Calculated properties

SrRuCoO6 (P312), Ru_{i}[0] center, 27-atom cell
functional: PBEsol+SOC
remark: doubtful: the moment doesn't fit the electron count, so bands are partly filled on this k-mesh
net μ_spin per cell: 2.826 μ_B
largest local magnetic moment (spin contribution): 1.363 μ_B
highest atom-resolved orbital moment mL in absolute value: 0.036 μ_B

(100) FeRh2Pt surface (I-4m2), 3.8 Å film
functional: vdW-DF2
DOS near EF (about ±0.2 eV): 1.679 states/eV per atom
spin polarization near the Fermi level: -5.75 %
largest local magnetic moment (spin contribution): 2.959 μ_B

MgNi2O4 (Cmcm), Ge_{Ni} center, 1 in 12
functional: PBEsol
substitution energy: -2.6 eV

CaTlBr3 (P2_1/m), ultrathin sheet, 2 layers
functional: r2SCAN
VBM depth below vacuum: 6.6 eV

CdHgSe2 (P1), Au_{Hg} center (site 1 of 2), 1 in 8
functional: HSE06
theoretical largest eigenvalue gap in the neighborhood of the Fermi level: 0.401 eV
theoretical gap between the highest occupied and lowest unoccupied levels: 0.000 eV

Ba2TiOF6 (Cc), Cl_{F} center (site 2 of 6), 1 in 24
functional: PBEsol
substitution energy: 2.6 eV

InSbS2Se (P2_1/m), ultrathin sheet, 1 layer
functional: HSE06+D3
electron affinity χ: 4.0 eV

Cs2PoI6 (Fm-3m), (111) surface, 6.8 Å film
functional: BLYP+D3(BJ)
surface energy γ: 0.2 J m⁻²

Mn4RhCo3 (I4/mmm)
functional: PBEsol
transverse elastic wave velocity in the polycrystal: 3.456 km/s
θD^el: 505.9 K

MnGa (R-3m), Fe_{Mn} center (site 1 of 3), 1 in 13
functional: HISS
DOS near EF (about ±0.4 eV): 0.367 states/eV per atom
spin polarization near the Fermi level: -25.44 %
net μ_spin per cell: 46.73 μ_B
largest local magnetic moment (spin contribution): 3.954 μ_B

(010) CoPt5 surface (Cmmm), 17.4 Å film
functional: MACE-MPA-0 (machine-learned potential)
surface energy γ: 1.9 J m⁻²

VPd (P4/nmm), (100) surface, 13.8 Å film
functional: r2SCAN
theoretical VBM–CBM gap: 0.0 eV

K2HfTaO6 (Fm-3m), V_{Hf}[0] center, 40-atom cell, from the pure elements
functional: PET-MAD-S 1.6 (machine-learned potential)
defect formation enthalpy ΔHf: 19.7 eV

Mg6GaAl (P4/mmm), Ga_{Al}[0] center, 64-atom cell, from the pure elements
functional: BEEF-vdW
remark: doubtful: it includes the strain energy of another functional's geometry
defect formation enthalpy ΔHf: -0.4 eV

BeZnS2 (Pmc21), (010) surface, 18.8 Å film
functional: HSE06
electron affinity χ: 2.4 eV

WRhPtNi (I-4m2), Cu_{Pt} center, 1 in 8
functional: PBEsol
DOS near EF (about ±0.4 eV): 0.715 states/eV per atom

TaNiSi (P-62m)
functional: HSE06
DOS near EF (about ±0.2 eV): 0.406 states/eV per atom

MgZr2As2 (P4/mbm), Sc_{Zr} center, 1 in 12
functional: r2SCAN
substitution energy: -0.4 eV

Rb2SbSnH (P2_1/m)
functional: B1WC
theoretical VBM–CBM gap: 1.0 eV

YbIn (Pm-3m)
functional: HSE03
theoretical VBM–CBM gap: 0.0 eV

Hf2ZrO (Pnna)
functional: SevenNet-l3i5 (machine-learned potential)
mean atomic volume: 18 Å³ per atom

Pd2NiAu (R-3m), (11-20) surface, 4.1 Å film
functional: r2SCAN
net spin moment: 0.4 μB/atom

Rb2CuTaS4 (Fddd), V_{S}[0] center, 32-atom cell, from the pure elements
functional: HSE06
remark: doubtful: it includes the strain energy of another functional's geometry
defect formation enthalpy ΔHf: 3.6 eV

(100) MgGaAs surface (C2), 14.8 Å film
functional: PBEsol
electron affinity χ: 4.4 eV

PdNi2Si2 (P4/mbm), Pd_{Ni}[0] center, 30-atom cell, from the pure elements
functional: PET-OMat-S (machine-learned potential)
defect formation enthalpy ΔHf: 0.3 eV

Zn7S2Te5 (R3m), Se substituting for S (site 1 of 2), 25% Se
functional: HISS
theoretical largest eigenvalue gap in the neighborhood of the Fermi level: 1.697 eV
theoretical gap between the highest occupied and lowest unoccupied levels: 1.697 eV

(100) MgNiSn2 surface (Cmmm), 4.6 Å film
functional: r2SCAN+rVV10
DOS near EF (about ±0.2 eV): 0.562 states/eV per atom

α-Ge3N4, Cu_{Ge} center (site 2 of 2), 1 in 12
functional: r2SCAN+rVV10
theoretical largest eigenvalue gap in the neighborhood of the Fermi level: 1.528 eV
theoretical gap between the highest occupied and lowest unoccupied levels: 0.041 eV

HfTiP (P31m), V_{P}[0] center (next to 3 Hf and 6 Ti), 27-atom cell
functional: r2SCAN
mean radial displacement of the defect's first coordination shell (positive outward): -0.071 Å
maximum host-atom displacement Δr_max: 0.158 Å

Zr10MnSb5 (C2), V_{Zr}[0] center (15-fold site), 32-atom cell
functional: PBEsol+DMFT
highest long-lived on-site d-electron moment in the paramagnetic (PM) phase: 2.912 μ_B
largest instantaneous d-shell magnetic moment: 3.273 μ_B

Ba2GaAl4Si3 (P-4m2), V_{Ba}[0] center, 30-atom cell
functional: optB86b-vdW
DOS near EF (about ±0.4 eV): 0.301 states/eV per atom

In3Ga2N2Sb3 (C2)
functional: HSE06
theoretical VBM–CBM gap: 0.0 eV